{"formula": "reduced-density amorphous InGaZnO4 (ρ = 5.24 g cm⁻³)", "case": "In atom (neighbours O at 2.13, 2.14, 2.19 and 2.26 Å; nearest metal Zn at 2.84 Å; 2.88 Å from the defect) with the most spin in its sphere at an O vacancy holding one H (charge 0; as H on metal; the missing O was bonded to 2 In and 1 Ga; nearest metals Ga at 2.0 Å, In at 2.3 Å, In at 2.9 Å, Ga at 3.0 Å and In at 3.5 Å)", "xc": "r2SCAN", "remark": "a learned potential made the glass; it may ionize in a larger cell; this form is never the stable one in HSE06", "s contribution to the local spin moment in the PAW sphere [electrons]": 0.139, "p component of the local spin magnetization in the PAW sphere [electrons]": 0.070, "d-projected spin population within the atomic PAW sphere [electrons]": 0.008}
{"formula": "amorphous Ga-Zn mixed oxide with a molar Ga-to-Zn ratio of 2:1", "case": "Zn atom (neighbours O at 1.90, 2.00, 2.02 and 2.09 Å; nearest metal Zn at 2.80 Å; 4.15 Å from the defect) at an O vacancy holding two H (charge +1; as H2; the missing O was bonded to 2 Ga and 2 Zn; nearest metals Ga at 2.2 Å, Ga at 2.3 Å, Zn at 2.3 Å, Zn at 2.4 Å and Zn at 3.4 Å)", "xc": "r2SCAN", "remark": "a learned potential made the glass; this form is never the stable one in HSE06", "s contribution to the local spin moment in the PAW sphere [electrons]": 0.002, "p component of the local spin magnetization in the PAW sphere [electrons]": 0.001, "d-projected spin population within the atomic PAW sphere [electrons]": 0.001}
{"formula": "amorphous Ga2O3 (a-Ga2O3)", "case": "Ga atom (neighbours O at 1.88, 1.95 and 1.98 Å; nearest metal Ga at 3.16 Å; 1.7 Å from the defect) with the most spin in its sphere at an O vacancy holding one H (charge 0; as H on metal; the missing O was bonded to 3 Ga; nearest metals Ga at 1.7 Å, Ga at 2.5 Å, Ga at 2.7 Å, Ga at 3.2 Å and Ga at 3.7 Å)", "xc": "r2SCAN", "remark": "a learned potential made the glass; this form is never the stable one in HSE06", "s contribution to the local spin moment in the PAW sphere [electrons]": 0.244, "p component of the local spin magnetization in the PAW sphere [electrons]": 0.126, "d-projected spin population within the atomic PAW sphere [electrons]": 0.000}